formula, symmetry, case, method, cell volume per atom [Å^3/atom]
BiTi3, #167, -, PBEsol, 18.0
Co2MnSc, #225, -, r2SCAN, 13.2
Ag2AlBTe4, #82, -, r2SCAN, 27.5
Hg2O16SSm2W3, #1, -, r²SCAN+rVV10, 14.3
As2Be3Se2, #141, -, r2SCAN, 18.0
AlCLi2, #160, nonmagnetic calculation, r2SCAN, 16.0
Hf4Si3AsTe4, P-42m, -, PBEsol, 21.7
AlGa3K4O8, #29, -, r2SCAN, 14.9
Rb4NaLu3Ta2O12, P2221, -, r²SCANh, 16.7
Bi2Na4O, #10, -, optB88-vdW, 23.1
LiAlTi2N4, P2/m, -, r2SCAN, 9.0
BaBiISr, #160, -, r²SCAN+rVV10, 43.1
Si3PON5, P1, -, r2SCAN, 11.5
Be3F3O3Y, #146, -, r2SCAN, 10.1
Be3V2O8 (beryllium orthovanadate), #146, -, r2SCAN, 10.7
Bi7H2Ta, #12, -, PBEsol, 27.5